Computed values

According to ωB97X-D3(BJ), gaseous Mg(OH)(dmap)⁺ (doublet, rearranged, cation of: (1-dimethylamino-2-propoxo)(hydroxo)magnesium) has a Mg partial atomic charge (Hirshfeld) of 0.83 e and a Hirshfeld spin density on Mg of 0.00. According to ωB97X-D3(BJ), gaseous Mg(SiMe3)2⁺ (doublet, cation of: bis(trimethylsilyl)magnesium) has a Mg partial atomic charge (Hirshfeld) of 0.49 e, a Hirshfeld charge on each trimethylsilyl ligand of 0.26 e, a Hirshfeld spin density on Mg of 0.12 and a Hirshfeld spin population on each trimethylsilyl ligand of 0.44.